DFT results

compound, symmetry, case, theory, remark, result
RuIr2Si6, "I4/mmm, #139", with the lattice vectors of RuCo2Si6, GGA-PBEsol, -, mean nearest-neighbor separation 2.344 angstrom; mean distance between the iridium site and the 8 closest atoms 2.359 angstrom
InSbO2, "R-3m, #166", with the lattice vectors of InNbO2, GGA-PBEsol, -, mean nearest-neighbor separation 2.409 angstrom; mean distance between the antimony site and the 6 closest atoms 2.282 angstrom
SrPbZr2O6, "I-42m, #121", "under biaxial strain of +3% in the (001) plane, other dimensions fixed", GGA-PBEsol, -, mean nearest-neighbor separation 2.225 angstrom; shortest center-to-vertex distance in the Sr coordination polyhedron 2.661 angstrom; first-shell Sr bond distance (max.) 2.963 angstrom
HfNb4N5, "I4/m, #87", shear strain of +3% between the [001] and [100] directions, GGA-PBE, -, mean nearest-neighbor separation 2.184 angstrom; shortest center-to-vertex distance in the N coordination polyhedron 2.182 angstrom; first-shell N bond distance (max.) 2.355 angstrom
rock-salt HfN, -, "under biaxial strain of +1.5% in the (001) plane, other dimensions fixed", DFT-LDA, -, mean nearest-neighbor separation 2.232 angstrom; shortest center-to-vertex distance in the N coordination polyhedron 2.232 angstrom; first-shell N bond distance (max.) 2.265 angstrom
ordered In0.5Sc0.5N, "R3m, #160", with the lattice vectors of InAlN2, GGA-PBEsol, -, mean nearest-neighbor separation 2.013 angstrom; mean distance between the scandium site and the 4 closest atoms 2.003 angstrom
Sc2Se2Te, -, nanosheet, r²SCAN, -, mean nearest-neighbor separation 2.746 angstrom; thickness between the outermost atoms 6.434 angstrom; unit cell dimension a 3.952 angstrom; mean distance between the scandium site and the 6 closest atoms 2.796 angstrom
Ta5NbC6, "Pmmm, #47", "under biaxial strain of +3% in the (001) plane, other dimensions fixed", GGA-PBE, -, mean nearest-neighbor separation 2.268 angstrom; shortest center-to-vertex distance in the C coordination polyhedron 2.260 angstrom; first-shell C bond distance (max.) 2.309 angstrom
Pd2GeSi, P4/mmm, on the lattice of Ni2GeSi, GGA-PBE, -, mean nearest-neighbor separation 2.522 angstrom; mean distance between the palladium site and the 13 closest atoms 2.666 angstrom
Ru6Ir, P-3m1, "+1.6% biaxial strain in the (10-10) plane, other dimensions held", r²SCAN, -, mean nearest-neighbor separation 2.672 angstrom; shortest center-to-vertex distance in the Ru coordination polyhedron 2.638 angstrom; first-shell Ru bond distance (max.) 2.754 angstrom
Ge3S4Se2, "P-3m1, #164", with the lattice vectors of Sn3S4Se2, PBE+D3(BJ), -, mean nearest-neighbor separation 2.554 angstrom; mean distance between the germanium site and the 6 closest atoms 2.554 angstrom
ZrSnSe4, -, "nanosheet, ε = +1% along the shortest lattice translation, zero transverse strain", GGA-PBEsol, -, mean nearest-neighbor separation 2.687 angstrom; thickness between the outermost atoms 3.178 angstrom; shortest center-to-vertex distance in the Zr coordination polyhedron 2.678 angstrom; first-shell Zr bond distance (max.) 2.713 angstrom
MnTe2, "Pa-3, #205", -, GGA-PBEsol, -, mean nearest-neighbor separation 2.687 angstrom; unit cell dimension a 6.530 angstrom; mean distance between the tellurium site and the 4 closest atoms 2.790 angstrom
Mg2ZnO3, P-3m1, "+1.6% uniaxial strain along [0001], other dimensions held", r²SCAN, -, mean nearest-neighbor separation 2.115 angstrom; shortest center-to-vertex distance in the O coordination polyhedron 2.106 angstrom; first-shell O bond distance (max.) 2.147 angstrom
Pb3SnS4, "P4/mmm, #123", +1.6% biaxial strain parallel to (110), GGA-PBEsol, "doubtful: the k-mesh, or the interpolation on it, may be too coarse", mean nearest-neighbor separation 2.920 angstrom; shortest center-to-vertex distance in the Pb coordination polyhedron 2.920 angstrom; first-shell Pb bond distance (max.) 3.047 angstrom
HfCr2N3, "I4/mmm, #139", with the lattice vectors of HfTi2N3, GGA-PBEsol, -, mean nearest-neighbor separation 2.066 angstrom; mean distance between the chromium site and the 6 closest atoms 2.151 angstrom